Simulation summary

1. MnRuO4 (I4_1md): r2SCAN+U shear modulus of elasticity 114 GPa, Young's modulus 294 GPa
2. Cr3Ge (Pm-3n): PBEsol shear modulus of elasticity 145 GPa, Young's modulus 365 GPa
3. Li3Mn2Ga2Te7 (C2): r2SCAN shear modulus of elasticity 8 GPa, Young's modulus 22 GPa
4. Ta3W (Pm-3n): r2SCAN shear modulus of elasticity 33 GPa, Young's modulus 95 GPa
5. CoIrZn2 (I4/mmm): r2SCAN shear modulus of elasticity 65 GPa, Young's modulus 174 GPa
6. In5Sb6 (P-3m1): r2SCAN+rVV10 shear modulus of elasticity 15 GPa, Young's modulus 41 GPa
7. MgFe4V2O12 (Cm): r2SCAN+U shear modulus of elasticity 36 GPa, Young's modulus 99 GPa
8. ZnAl2SnAs4 (I-42m): r2SCAN shear modulus of elasticity 40 GPa, Young's modulus 100 GPa
9. Ba3Zn3Sc2S9 (C2/c), treated as non-magnetic: r2SCAN shear modulus of elasticity 26.4 GPa, Young's modulus 66.3 GPa
10. CrS (P21/c): r2SCAN shear modulus of elasticity 38 GPa, Young's modulus 98 GPa
11. P2S5 (P31m): r2SCAN+rVV10 shear modulus of elasticity 9 GPa, Young's modulus 23 GPa
12. HBO2 (P3_2): r2SCAN+rVV10 shear modulus of elasticity 111 GPa, Young's modulus 260 GPa
13. Ta3Nb6Mo (P2_1/m): r2SCAN shear modulus of elasticity 45 GPa, Young's modulus 124 GPa
14. SrFe5OsO11 (P6_3mc): r2SCAN+U shear modulus of elasticity 62 GPa, Young's modulus 162 GPa
15. Ca3C3Se (P-6m2): r2SCAN shear modulus of elasticity 32 GPa, Young's modulus 83 GPa
16. C14 W2Ni3Si: r2SCAN shear modulus of elasticity 160 GPa, Young's modulus 405 GPa